Computed values

1. La6CuSb2 (lanthanum copper antimonide) in No. 189: r2SCAN+rVV10 magnetization 0.11 T, spin polarization of the density of states at the Fermi level 46 %
2. Tl3CeBi2S6 in C2/m: r2SCAN+rVV10 Vzz(Bi) -1.25 ×10²¹ V/m², asymmetry parameter of the electric field gradient at Bi 0.49, unsigned quadrupole coupling constant (QCC) of Bi 12.7 MHz, highest zero-field quadrupole resonance frequency of the Bi nuclei 2.08 MHz